rVV10 run on Sn5Ge3O8 (Imm2, orthorhombic) (remark: doubtful) finished: m_h* (harmonic average over directions) = 1.544 mₑ
DFT (LDA) run on ZnHgBr4, sheet, +1.2% biaxial strain in its plane finished: m_h* (harmonic average over directions) = 0.783 mₑ
SCAN run on lithium metaarsenite (P4mm, tetragonal) finished: m_h* (harmonic average over directions) = 0.955 mₑ
r²SCAN+D3(BJ) run on InAlN2 (P3m1), +1.5% biaxial strain in the (0001) plane, other dimensions held finished: m_h* (harmonic average over directions) = 0.481 mₑ, E_strain = 6.851 meV/atom, average in-plane stress (tensile positive) = 5.544 GPa
r²SCAN+rVV10 run on AlGaO3 (Pnma), on the lattice of ScGaO3 (remark: doubtful) finished: m_h* (harmonic average over directions) = 1.294 mₑ
DFT (LDA) run on In3AlP3As (P3m1, trigonal), under uniaxial strain of +1.5% in the [0001] direction, other dimensions fixed (remark: doubtful: the gap is so narrow that the bands may be inverted) finished: m_h* (harmonic average over directions) = 0.086 mₑ
PBE+D3(BJ) run on W4Se5Te3 (Cm, monoclinic) (remark: doubtful) finished: m_h* (harmonic average over directions) = 1.125 mₑ
DFT-PBE run on Pb2ZrSnO6 (Cm) finished: m_h* (harmonic average over directions) = 0.629 mₑ
DFT-r2SCAN run on Ga2AlP2As (P3m1, trigonal) finished: m_h* (harmonic average over directions) = 0.215 mₑ, Voigt–Reuss–Hill shear modulus = 52.45 GPa, Young's modulus (Voigt–Reuss–Hill average) = 130.1 GPa, single-crystal elastic constant C11 = 162.9 GPa, single-crystal elastic constant C12 = 48.97 GPa
DFT-PBEsol run on ZrP2S6 (Fdd2) finished: m_h* (harmonic average over directions) = 1.506 mₑ
DFT-PBE run on InAlO3 (R32), -2.25% biaxial strain in the (11-20) plane (remark: doubtful) finished: m_h* (harmonic average over directions) = 1.293 mₑ
AM05 run on Ba2SrTi3O9 (Cmmm), +1.2% uniaxial strain along [100] finished: m_h* (harmonic average over directions) = 1.137 mₑ
GFN1-xTB (tight binding) run on PtZrTiS6, two-dimensional crystal, under an in-plane biaxial strain of +3% (remark: doubtful) finished: m_h* (harmonic average over directions) = 1.952 mₑ
DFT-PBEsol run on 2H-CuScO2 (P63/mmc) (remark: doubtful) finished: m_h* (harmonic average over directions) = 1.843 mₑ
rev-vdW-DF2 run on BaGeCl4 (P4/nmm) (remark: doubtful) finished: m_h* (harmonic average over directions) = 6.845 mₑ
DFT-PBE run on GeSb2Se2Te2, two-dimensional crystal, under an in-plane biaxial strain of +1.5% finished: m_h* (harmonic average over directions) = 2.883 mₑ
DFT (LDA) run on ScSb3Se4Te2 (R3m), +2% uniaxial strain along [0001] (remark: doubtful: the gap is so narrow that the bands may be inverted) finished: m_h* (harmonic average over directions) = 0.140 mₑ
LAK run on Cs3BrI2 (P4/mmm, tetragonal), (001) plane strained biaxially by +0.5% finished: m_h* (harmonic average over directions) = 1.125 mₑ
r²SCAN+D3(BJ) run on MgSn3O4 (P4mm, tetragonal) finished: m_h* (harmonic average over directions) = 0.973 mₑ
DFT (LDA) run on Ba2YBiO6 (P4/mmm, tetragonal) (remark: doubtful) finished: m_h* (harmonic average over directions) = 0.791 mₑ
PBE+D3(BJ) run on WMo3S7Se (P3m1, trigonal) finished: m_h* (harmonic average over directions) = 0.938 mₑ
DFT-PBE run on ZrSiO4 (P-4m2) finished: m_h* (harmonic average over directions) = 1.932 mₑ
DFT-PBE run on W3MoS7Se (P3m1, trigonal) finished: m_h* (harmonic average over directions) = 0.835 mₑ
GLLB-SC run on LiC (Immm) (remark: doubtful) finished: m_h* (harmonic average over directions) = 2.408 mₑ
DFT-r2SCAN run on NaLiHgTe2 (P-4m2, tetragonal) finished: m_h* (harmonic average over directions) = 0.301 mₑ
DFT (LDA) run on γ-silver sulfoiodide finished: m_h* (harmonic average over directions) = 0.847 mₑ
r²SCAN+rVV10 run on Sr2ZrGeO6 (Amm2, orthorhombic) finished: m_h* (harmonic average over directions) = 1.480 mₑ
DFT (LDA) run on WMoS3Te (P3m1, trigonal), (0001) plane strained biaxially by +1% finished: m_h* (harmonic average over directions) = 0.795 mₑ, E_strain = 2.780 meV/atom, average in-plane stress (tensile positive) = 2.612 GPa
PBE+D3(BJ) run on RbNaO8Br2 (R3m, rhombohedral) (remark: doubtful) finished: m_h* (harmonic average over directions) = 3.097 mₑ
DFT (LDA) run on CsCl-type thallous bromide finished: m_h* (harmonic average over directions) = 0.259 mₑ [measured: hole mass 0.7 m_e (cubic, polaron)]
mBJ run on HfTi2SiO8 (Pmmm) finished: m_h* (harmonic average over directions) = 2.711 mₑ
LAK run on lead monoselenide, two-dimensional crystal finished: m_h* (harmonic average over directions) = 0.143 mₑ